DFT results

crystal	space group	method	result
LaZn5	P6/mmm	DFT-r2SCAN	interband ε2 (3 eV) 13; interband ε2 (5 eV) 7.6
Cs3Y2ScS6 (cesium yttrium scandium sulfide)	C2/m	r²SCAN+rVV10 shifted to the HSE06 gap	onset of direct absorption at 1 per μm 3.58 eV; computed onset above band gap 0.67 eV; onset of direct absorption at 10 per μm 3.72 eV; direct absorption at 589 nm 0.00 per μm; efficiency of an ideal solar cell 0.5 μm thick by direct absorption 0.8 %